{"compound": "orthorhombic Si2N2O", "space_group": "Cmc21, no. 36", "system": "nickel replacing silicon, charge -1, spin 3/2, about C1 symmetry, nucleus: Ni with 1 O at 1.78 Å and 3 N at 1.87 to 1.88 Å, part of the defect and with the most spin", "method": "PBEsol on HSE06 geometries", "remark": "not checked against measurements", "eQV_zz/h for ⁶¹Ni [MHz]": 22.7}